Simulation summary

Crystal  Symmetry  Case  Method  Remark  Result
Ga3Mn5  Cmmm  u: 6.0, j: 0.3, double counting: fixed, bands: r2scan, kelvin: 600, wavelength: 5000  r2SCAN+DMFT at 600 K with U = 6 eV, J = 0.3 eV and a fixed double counting  -  energy gap of the paramagnetic phase in the DMFT optical-response calculation 0.0 eV; reflectance at a wavelength of 5000 nm from dynamical mean-field theory 88 %; DMFT absorption coefficient at 5000 nm 35.6 per μm; DMFT optical spectral weight below 0.5 eV relative to band theory 81 %; solar absorptance αs of the smooth metallic surface (DMFT) 41.5 %; daylight transmittance of a 10 nm film of the metal from dynamical mean-field theory 27 %
Ba3GaN3  P63/m  temperature: 900, bands: hse06, doping: 19  r2SCAN's bands fitted to HSE06's (with spin-orbit coupling)  -  signed HSE06+SOC energy gap of the underlying bands (negative = overlap) 1.20 eV
CaIr2Zr2  I4/mmm  spin-orbit: if heavy  the Boltzmann equation for a metal (r2SCAN, scaled by Ziman's formula, with PBEsol's spin-orbit correction)  -  ρph(77 K) from Ziman's formula (r2SCAN, with any SOC correction) 7.22 μΩ·cm
corundum-type titanium(III) oxide  -  -  DFT (r2SCAN)  -  magnetization M 0.00 μ_B/atom
Al2GeMgN4  I-42m  -  hybrid DFT (HSE06)  -  calculated bandgap 4.71 eV
Ag2MnNiO4  P2/m  -  Boltzmann equation in r2SCAN+U  without scattering by spins  ratio of maximum to minimum directional lattice thermal conductivity at 300 K from the Boltzmann transport equation with r2SCAN+U 1.66; smallest principal value of the lattice thermal conductivity tensor at 300 K from the Boltzmann transport equation with r²SCAN+U 16.41 W/mK; average lattice thermal conductivity at 300 K (r2SCAN+U) 22.8 W/mK
C2Nb2V  R-3m  -  DFT (r2SCAN)  -  E_form -0.56 eV per atom
N6Th3W  Cmc21  -  DFT (r2SCAN)  -  lattice contribution to the thermal conductivity along a at 300 K (Boltzmann transport, r2SCAN functional) 5.04 W/mK; component of the lattice thermal conductivity tensor along b at 300 K (DFT-r2SCAN, BTE) 3.84 W/mK; κL along c at 300 K (r2SCAN-BTE) 6.56 W/mK; Λ50 at 300 K (phonon BTE, r2SCAN) 77.3 nm; mean κ_lat at 300 K with no phonon–isotope scattering (r2SCAN phonon BTE) 5.15 W/mK; Γ_4ph/Γ_total of heat-carrying phonons at 300 K (r2SCAN, BTE) 5.0 %
Ga3Pd2  P-3m1  ISPIN = 1  DFT (r2SCAN)  -  volume 16.2 A^3/atom
Ga2Te3  Cc  -  DFT (r2SCAN)  the doped crystal may be unstable  e-ph coupling parameter for 0.1 doped holes per atom using the r²SCAN functional 0.60; Allen–Dynes log-average phonon frequency (0.1 holes/atom, r2SCAN) 4.5 meV; Tc (anisotropic, r2SCAN, 0.1 holes/atom) 1.2 K; r2SCAN-calculated critical temperature for superconductivity at a hole doping level of 0.1 per atom 1.0 K
O4RuSr  I41/a  -  DFT (r2SCAN)  -  modulus of elasticity in shear 27 GPa; tensile modulus 73 GPa
AgAuTe4  P2/c  (21-2) slab  r2SCAN+rVV10  -  work function Φ 4.94 eV
Y2Mo3Ge4  Pnma  (001) surface  DFT (r2SCAN)  -  γ_surf 1.66 J/m²
Ge2OZr6  P4/mnc  -  DFT (r2SCAN)  -  median-to-maximum ratio of the plasma frequencies along the three principal axes 0.96; solar absorption efficiency of a flat surface 43 %; T_vis (daylight, 200 nm thick film) 0.00 %; −ε1/ε2 at 555 nm 0.00; reflectivity at 555 nm 50 %; variation of reflectance R with polarisation at 555 nm 7 points
As2Ba2Ge  P21/c  -  r2SCAN, of the electrons alone, at long wavelengths  -  linear birefringence 0.280; index of refraction (n) 3.160
In3O7V  Cmcm  (110) slab  DFT (r2SCAN)  -  γ_surf 0.88 J/m²